Simulation summary

formula	system	theory	remark	result
rutile SnO$_{2}$(110), hydroxylated (terminal OH: 4.7 nm⁻², bridging OH: 4.7 nm⁻²)	RuO4 adsorbed, 1.29 nm² periodic slab, gas held at 10 Pa	transition-state theory on rev-vdW-DF2//r2SCAN+rVV10	not checked against measurements; sensitive to the slab's thickness	log10 of the equilibrium fractional coverage by the intact molecule at 250 °C, ignoring reactions -8.8
clean copper (111) surface	tricarbonyl(trimethylenemethane)ruthenium adsorbed on a full inhibitor layer of 1,3-diisopropylimidazol-2-ylidene (bound by IiPr → IiPr*; 1.3 per nm²), 1.48 nm² periodic slab, gas held at 10 Pa	transition-state theory on r2SCAN+rVV10	not checked against measurements; with estimated vibrations	log10 of the equilibrium fractional coverage by the intact molecule at 250 °C, ignoring reactions -9.9
clean molybdenum (110) surface	tris(tert-butoxy)(hydroxy)silane adsorbed on a full inhibitor layer of (dimethylamino)trimethylsilane (bound by SiMe3(NMe2) → SiC5H14N* + ½ H2; 2.0 per nm²), less one molecule per cell,, 1.54 nm² periodic slab, gas held at 10 Pa	transition-state theory on rev-vdW-DF2//r2SCAN+rVV10	not checked against measurements; with estimated vibrations	log10 of the equilibrium fractional coverage by the intact molecule at 250 °C, ignoring reactions -5.7
amorphous HfO2 with 6.7 OH per nm²	ZrCl4 adsorbed on a full inhibitor layer of aniline (bound by aniline + OH* → C6H6N* + H2O; 4.2 per nm²), 1.19 nm² cell, gas at 10 Pa	transition-state theory on HSE06-D3(BJ)//r2SCAN+rVV10	not checked against measurements; one patch of a glass that a learned potential made; with estimated vibrations	log10 of the equilibrium fractional coverage by the intact molecule at 250 °C, ignoring reactions -7.6
bare Ru(0001)	H2 adsorbed on a full inhibitor layer of 2,2,6,6-tetramethyl-3,5-heptanedione (enol) (bound by Hthd → C11H19O2* + ½ H2; 1.9 per nm²), 1.57 nm² cell, gas at 10 Pa	transition-state theory on r2SCAN+rVV10	this method missed its lab check on layers' densities and losses	log10 of the equilibrium fractional coverage by the intact molecule at 250 °C, ignoring reactions -4.4
Cu2O(100) with 5.6 bridging OH per nm² (a model of copper's native oxide), carrying the product of Mo(C6H6)2 → C12H11Mo* + H* (by C-H scission)	H2 adsorbed, 1.43 nm² periodic slab, gas held at 10 Pa	transition-state theory on optB88-vdW//r2SCAN+rVV10	not checked against measurements; the precursor's own reaction is doubtful	log10 of the equilibrium fractional coverage by the intact molecule at 250 °C, ignoring reactions -7.6
bare TiN(100)	bis(ethylcyclopentadienyl)ruthenium adsorbed on a full inhibitor layer of 1-octanethiol (bound by OctSH → C8H17S* + ½ H2; 5.6 per nm²), less one molecule per cell,, 1.78 nm² cell, gas at 10 Pa	transition-state theory on r2SCAN+rVV10	not checked against measurements; the reference layer relaxed to a lower form; with estimated vibrations	log10 of the equilibrium fractional coverage by the intact molecule at 250 °C, ignoring reactions -9.7
O-MoO$_{2}$Br*-bearing hydroxylated monoclinic ZrO$_{2}$($\bar{1}$11) (4.5 bridging OH per nm²), from O-H* + MoO$_{2}$Br$_{2}$ → O-MoO$_{2}$Br* + HBr	H2 adsorbed, 1.33 nm² periodic slab, gas held at 10 Pa	transition-state theory on r2SCAN+rVV10	not checked against measurements	log10 of the equilibrium fractional coverage by the intact molecule at 250 °C, ignoring reactions -7.8
non-crystalline Al$_{2}$O$_{3}$ with 7.2 surface OH groups per square nanometer	WOCl4 adsorbed on a full inhibitor layer of (dimethylamino)trimethylsilane (bound by SiMe3(NMe2) + H* → SiC3H9* + C2H7N; 2.7 per nm²), less one molecule per cell,, 1.11 nm² periodic slab, gas held at 10 Pa	transition-state theory on optB88-vdW//r2SCAN+rVV10	not checked against measurements; one patch of a glass that a learned potential made; the adsorbed precursor has a lower state, perhaps behind a barrier; the slab has a lower form; with estimated vibrations	log10 of the equilibrium fractional coverage by the intact molecule at 400 °C, ignoring reactions -2.9
bare Pt(111)	H2 adsorbed on a full inhibitor layer of acetic acid (bound by AcOH → C2H3O2* + ½ H2; 7.2 per nm²), 1.67 nm² cell, gas at 10 Pa	transition-state theory on r2SCAN+rVV10	this method missed its lab check on layers' densities and losses; a bond of the adsorbed molecule is much longer than in the gas	log10 of the equilibrium fractional coverage by the intact molecule at 250 °C, ignoring reactions -9.9
hydroxylated hexagonal La$_{2}$O$_{3}$(0001) (10.0 OH/nm²)	tetrakis(dimethylamido)hafnium adsorbed, 1.20 nm² periodic slab, gas held at 10 Pa	transition-state theory on r2SCAN+rVV10	not checked against measurements; includes a rearrangement of the surface; the slab has a lower form; the surface has many forms, and lower ones may exist	log10 of the equilibrium fractional coverage by the intact molecule at 250 °C, ignoring reactions -2.1
Si(100)-(2×1) with one Si–NH$_{2}$ and one Si–H per dimer and all Si–NH$_{2}$ sites along the same edge of the row	Mo(CO)6 adsorbed, 1.18 nm² periodic slab, gas held at 10 Pa	transition-state theory on optB88-vdW//r2SCAN+rVV10	not checked against measurements	log10 of the equilibrium fractional coverage by the intact molecule at 250 °C, ignoring reactions -7.9
bare TaN(100) (cubic, distorted)	MoCl5 adsorbed on a full inhibitor layer of 3-hexyne (bound by hexyne → C6H9* + ½ H2; 3.2 per nm²), 1.54 nm² periodic slab, gas held at 10 Pa	transition-state theory on r2SCAN+rVV10	not checked against measurements; each molecule is taken to wait as the bound ion; the adsorbed precursor is ionized, so this holds only at about one per cell; the ideal slab's distortion is peculiar to this cell; with estimated vibrations	log10 of the equilibrium fractional coverage by the intact molecule at 400 °C, ignoring reactions -0.5
Si$_{0.5}$Ge$_{0.5}$(100)(2×1) at 1 ML H coverage (one H on each dimer atom)	GeCl4 adsorbed, 1.22 nm² periodic slab, gas held at 10 Pa	transition-state theory on r2SCAN+rVV10	not checked against measurements; one random arrangement of the alloy	log10 of the equilibrium fractional coverage by the intact molecule at 250 °C, ignoring reactions -9.3
amorphous Si3N4 with 4.3 NH2 and 4.3 NH per nm²	MoCl5 adsorbed on a full inhibitor layer of butyltrihydroxysilane (bound by Si(nBu)(OH)3 + NH2* → SiC4H11O3* + NH3; 3.4 per nm²), 1.16 nm² cell, gas at 10 Pa	transition-state theory on r2SCAN+rVV10	not checked against measurements; its electronic state is in doubt; one patch of a glass that a learned potential made; the slab has a lower form; with estimated vibrations	log10 of the equilibrium fractional coverage by the intact molecule at 400 °C, ignoring reactions -9.2
non-crystalline SiO$_{2}$ with 4.1 surface OH groups per square nanometer	bis(ethylcyclopentadienyl)ruthenium adsorbed on a full inhibitor layer of phenylphosphonic acid (bound by PhPO3H2 + OH* → PC6H6O3* + H2O; 3.4 per nm²), 1.45 nm² periodic slab, gas held at 10 Pa	transition-state theory on HSE06-D3(BJ)//r2SCAN+rVV10	not checked against measurements; one patch of a glass that a learned potential made; the slab has a lower form; with estimated vibrations	log10 of the equilibrium fractional coverage by the intact molecule at 250 °C, ignoring reactions -7.9
a-TiO$_{2}$/O-Ru(EtCp)* with 4.1 OH nm⁻², formed via O-H* + Ru(EtCp)(NC4H4) → O-Ru(EtCp)* + pyrrole	H2 adsorbed, 1.46 nm² periodic slab, gas held at 10 Pa	transition-state theory on HSE06-D3(BJ)//r2SCAN+rVV10	not checked against measurements; one patch of a glass that a learned potential made	log10 of the equilibrium fractional coverage by the intact molecule at 250 °C, ignoring reactions -8.4
clean tungsten (110) surface	tris(tert-butoxy)(hydroxy)silane adsorbed on a full inhibitor layer of butanethiol (bound by BuSH → C4H9S* + ½ H2; 6.1 per nm²), less one molecule per cell,, 1.48 nm² periodic slab, gas held at 10 Pa	transition-state theory on r2SCAN+rVV10	not checked against measurements; the reference layer relaxed to a lower form; with estimated vibrations	log10 of the equilibrium fractional coverage by the intact molecule at 250 °C, ignoring reactions -9.4
clean cobalt (0001) surface	dicarbonyl(cyclopentadienyl)cobalt adsorbed on a full inhibitor layer of acetylacetone (enol) (bound by Hacac → C5H7O2* + ½ H2; 2.7 per nm²), 1.47 nm² periodic slab, gas held at 10 Pa	transition-state theory on optB88-vdW//r2SCAN+rVV10	not checked against measurements; with estimated vibrations	log10 of the equilibrium fractional coverage by the intact molecule at 250 °C, ignoring reactions -7.7
non-crystalline InGaZnO$_{4}$ with 6.9 surface OH groups per square nanometer	MoOCl4 adsorbed, 1.16 nm² periodic slab, gas held at 10 Pa	transition-state theory on HSE06-D3(BJ)//r2SCAN+rVV10	not checked against measurements; includes a rearrangement of the surface; one patch of a glass that a learned potential made; the adsorbed molecule has a nearly broken bond; the slab has a lower form	log10 of the equilibrium fractional coverage by the intact molecule at 250 °C, ignoring reactions 0.0
model ruthenium native oxide, disordered RuO$_{2}$ on Ru(0001), OH density 3.8 per nm²	(cyclopentadienyl)trimethoxohafnium adsorbed, 1.57 nm² periodic slab, gas held at 10 Pa	transition-state theory on optB88-vdW//r2SCAN+rVV10	not checked against measurements; includes a change of the surface's moments; includes a rearrangement of the surface; its electronic state is in doubt; one patch of a glass that a learned potential made	log10 of the equilibrium fractional coverage by the intact molecule at 250 °C, ignoring reactions 0.0
Ge(100)-(2×1), with one H on each dimer atom	bis(ethylcyclopentadienyl)ruthenium adsorbed, 1.28 nm² cell, gas at 10 Pa	transition-state theory on optB88-vdW//r2SCAN+rVV10	not checked against measurements	log10 of the equilibrium fractional coverage by the intact molecule at 250 °C, ignoring reactions -5.9
model native oxide of Mo: a-MoO$_{3}$, 4.1 OH nm⁻²	tricarbonyl(trimethylenemethane)ruthenium adsorbed on a full inhibitor layer of butylphosphonic acid (bound by BuPO3H2 + OH* → PC4H10O3* + H2O; 3.4 per nm²), 1.46 nm² periodic slab, gas held at 10 Pa	transition-state theory on optB88-vdW//r2SCAN+rVV10	not checked against measurements; one patch of a glass that a learned potential made; with estimated vibrations	log10 of the equilibrium fractional coverage by the intact molecule at 250 °C, ignoring reactions -7.6
amorphous WO$_{3}$ with 4.1 OH/nm² (model of the native oxide on W)	HfCl4 adsorbed on a full inhibitor layer of 3-hexyne (bound by hexyne + H* → C6H11*; 2.7 per nm²), 1.46 nm² periodic slab, gas held at 10 Pa	transition-state theory on optB88-vdW//r2SCAN+rVV10	not checked against measurements; one patch of a glass that a learned potential made; with estimated vibrations	log10 of the equilibrium fractional coverage by the intact molecule at 250 °C, ignoring reactions -7.5